Calculated properties

r2SCAN meta-GGA run on RbTmO2 (R-3m) finished: energy of formation = -3.03 eV/atom
r2SCAN meta-GGA run on Rb4Sc5S10 (C2/m) finished: share of S p in the states at the Fermi level = 93 %
r²SCAN+U linear response, Monte Carlo run on FePdF5 (P-1), transition: Curie finished: Curie temperature by linear response = 329 K
r2SCAN meta-GGA run on Y2ReC2 (Pnma) finished: density of C p states at the Fermi level = 0.052 per eV per atom of any kind
r²SCAN+U, with Eu²⁺ and U = 5 eV run on Eu3SnI8 (P-3m1) finished: position of the lowest empty 4f level by r2SCAN+U = 10.1 eV, position of the highest filled 4f level by r2SCAN+U = -0.4 eV
HSE06 hybrid DFT run on CuAuI4 (P42/mcm) finished: volume = 57.3 Å³/atom
r2SCAN meta-GGA run on 2H-AgFeO2 (P63/mmc) finished: energy of formation = -1.12 eV/atom
r2SCAN meta-GGA run on MgB2C2 (Imm2) finished: energy of formation = -0.17 eV/atom